Computed values

Formula  Symmetry  System  Theory  Lowest energy to swap two atoms with a machine-learned force field (MLFF-optimized cells, not reoptimized by DFT) [eV]  Machine-learned potential energy difference, lowest competing ordering minus the given structure, in cells relaxed by that potential and not by DFT (smallest cells, or any size if clearly below that structure) [meV/atom]
AsBiCdO8W  I-4  pair: Bi Cd  a learned potential  0.18  -5
AlCoMnPt  F-43m  pair: Co Pt  a learned potential  0.32  14
MgCo4F10  C2  pair: Co Mg  a learned potential  -0.06  -4
Al3H12O12V  P1  pair: Al V  a learned potential  -0.02  -1
MgMn7O8  P-42m  pair: Mg Mn  a learned potential  -0.01  0.0